Simulation summary

r²SCAN+rVV10 predicts that a top Zr atom (originally bonded to already come out onto the surface, 6.4 Å from its site, and has 6 F) carrying 2 CH3 (the surface has 2 F fewer) on fluorinated monoclinic ZrO2(-111), with 18.0 F per nm² (in a rebuilt form of the surface, 1.33 nm² cell) (remark: includes a rearrangement of the surface; the surface has many rebuilt forms, and lower ones may exist; the surface is metastable, as it has a lower form) has a Bader charge of the Zr atom of 2.48 e, a combined Bader charge of the ligands of -0.90 e, an outward shift of the Zr atom of -1.29 Å, a minimum Zr-surface bond length of 2.09 Å and a residual coordination number of the Zr atom to the surface of 4. r²SCAN+rVV10 predicts that a top Zr atom (originally bonded to 6 F) carrying 4 Cl (the surface has 4 F fewer) on β-phase ZrF4(100) (1.54 nm² surface cell) (remark: a state may be metastable) has a Bader charge of the Zr atom of 2.61 e, a combined Bader charge of the ligands of -2.42 e, an outward shift of the Zr atom of 0.14 Å, a minimum Zr-surface bond length of 2.07 Å and a residual coordination number of the Zr atom to the surface of 3.